{"compound": "(0 1 0)-oriented monoclinic AgSn2As3 surface", "space_group": "Cc, monoclinic", "method": "RPBE", "specific surface energy [J/m^2]": 0.3}